DFT results

## low-density non-crystalline InGaZnO4 (mass density 5.24 g/cm³), O atom (bonded to 3 In and 1 Zn; 2.81 Å from the defect) at an O vacancy holding one H (charge +1; as H on metal; the missing O was bonded to 2 In and 1 Zn; nearest metals In at 2.0 Å, In at 2.1 Å, Zn at 2.2 Å, Zn at 3.1 Å and Ga at 3.2 Å)
HSE06 on r2SCAN geometries results
remark: such values missed their lab check; a learned potential made the glass
¹⁷O quadrupole coupling constant (C_Q): 2.43 MHz